Q: What does ωB97X-D3(BJ) give for gaseous YCl2(OSiMe3)⁺ (doublet, cation of: dichloro(trimethylsiloxo)yttrium)?
A: The minimum center–ligand bond length r(Y–Cl) is 2.402 angstrom, the maximum Y–Cl distance (central atom to ligand) is 2.419 angstrom, the Y–O distance is 2.082 angstrom, the Cl–Y–Cl angle is 114 °, the smallest ∠(Cl–Y–O) is 100 ° and the largest angle subtended at Y by Cl and O is 104 °.